Task: estimate the MACE-MPA-0 (machine-learned potential) result for Rb2MgGeTe4 [I-42m] (+0.8% biaxial strain in the (100) plane).
Answer: energy relative to the unstrained cell 0.472 meV/atom and mean in-plane stress, positive in tension 0.249 GPa